| Crystal | Space group | Case | Theory | Vacuum work function [eV] |
|---|---|---|---|---|
| BiInTe (010) surface | Pnma | thickness t = 4.4 Å | vdW-DF3-opt2 | 5.07 |